1. OsO2F (C2): r²SCAN+rVV10 D_calc 8.57 g/cc, decomposition energy (negative if stable) 12 meV/atom, cohesive energy per atom 5.18 eV per atom
2. YCu2Ge2 (I4/mmm, tetragonal): r2SCAN D_calc 7.19 g/cc, decomposition energy (negative if stable) -46 meV/atom, cohesive energy per atom 4.49 eV per atom, electronic DOS g(EF) 0.22 per eV per atom